Computed values

At the optB86b-vdW on r2SCAN geometries level, vacancy-assisted Cd migration in ZrB₂ (P6/mmm, #191) (replacing zirconium, with a zirconium-site vacancy as its partner) (remark: the same calculation in r2SCAN missed its lab check; may not be converged with the cell's size) shows an E_a for diffusion at constant c_v of 5.04 eV.
At the RPBE on r2SCAN geometries level, Li migration by the vacancy mechanism in MoC (P-6m2) (on Mo's site, paired with a vacancy of Mo) (remark: the same calculation in r2SCAN missed its lab check) shows an E_a for diffusion at constant c_v of 1.97 eV.
At the RPBE on r2SCAN geometries level, vacancy-assisted K migration in TaSi₂ (P6₂22, #180) (replacing silicon, with a silicon-site vacancy as its partner) (remark: the same calculation in r2SCAN missed its lab check) shows an E_a for diffusion at constant c_v of 0.56 eV.
According to PBEsol on r2SCAN geometries, vacancy-assisted La migration in Mo₂C (Pbcn, #60) (on the Mo site, paired with a V_Mo, axes a < c < b) (remark: the same calculation in r2SCAN missed its lab check) has an E_a for diffusion at constant c_v of 1.96 eV.